Simulation summary

CdGeBr2Cl4, sheet
functional: SevenNet-0 (machine-learned potential)
remark: doubtful: the cell and its end members may not have kept one structure
energy of mixing from CdGeBr6 and CdGeCl6 as such sheets: 4.326 meV/atom

CdGeBr4Cl2, 2D sheet
functional: HSEsol
remark: doubtful: it includes the strain energy of another functional's geometry
energy of mixing from CdGeBr6 and CdGeCl6 as such sheets: 2.442 meV/atom